First-principles data

orthorhombic Ge5Si4Zr (space group Imm2) / SevenNet-0 (machine-learned potential) (remark: without LO-TO splitting) / highest Γ-point phonon frequency 404 cm⁻¹
hexagonal BiHg2K2Sb (space group P-6m2), at 3 GPa / DFT-PBEsol (remark: doubtful) / lattice parameter c 8.921 Å
monoclinic FeRu (space group Cm) / PBE+rVV10L (remark: doubtful) / electronic density of states near the Fermi level (within about 0.2 eV) 1.451 states/eV per atom
rhombohedral GaInP2 (space group R3m), on the lattice of InGaAs2 / MACE-MPA-0 (machine-learned potential) / bulk modulus K 41 GPa
orthorhombic PtSi2Ti (space group Pmn2_1) / MACE-MPA-0 (machine-learned potential) / lowest optical phonon frequency at Γ (imaginary shown as negative) 64.82 cm⁻¹
ZrPtSi (space group F-43m) / GW (G₀W₀@PBE) / calculated electronic band gap 1.64 eV
hexagonal ReS8W3 (space group P-6m2) / DFT-PBE / calculated electronic band gap 0.00 eV
tetragonal Cu2Se2Tl (space group I4/mmm) / PW91 / electronic density of states near the Fermi level (within about 0.2 eV) 0.502 states/eV per atom
Fe3Mn6GeSi2 (space group P-3m1), -1.5% biaxial strain in the (0001) plane / WC / calculated electronic band gap 0.00 eV
monoclinic AlAs3Ga4Sb2 (space group Cm), +0.8% biaxial strain in the (001) plane / DFT-PBE / cell volume per atom 26.4 Å³ per atom
TaN (space group P63/mmc) / PET-OMat-S (machine-learned potential) / θD from elastic constants 525.7 K
chalcopyrite zinc germanium arsenide, +0.5% uniaxial strain along [001] / DFT-PBE / mean transverse strain ε_trans -0.149 %
trigonal AlAs3In2 (space group P3m1), on the lattice of In2AlSb3 / DFT-PBEsol / C44 21.41 GPa / Hill-averaged Poisson ratio 0.050 / longitudinal sound speed in the polycrystalline material 3.441 km/s / speed of sound (shear waves, polycrystal) 2.369 km/s / θD from elastic constants 239.9 K
trigonal Mg6S2Se3Te (space group P3m1) / DFT-PBEsol / cell volume per atom 26.0 Å³ per atom
tetragonal Na2NbO6Ta (space group P4/mmm) / revPBE (remark: doubtful: it includes the strain energy of another functional's geometry) / E_form -2.43 eV atom⁻¹
Ta2GaC MAX phase (space group P63/mmc), -1% uniaxial strain along [0001] / PET-MAD-S 1.6 (machine-learned potential) / E(ε) − E(0) 0.902 meV atom⁻¹ / uniaxial stress (tension positive) -2.047 GPa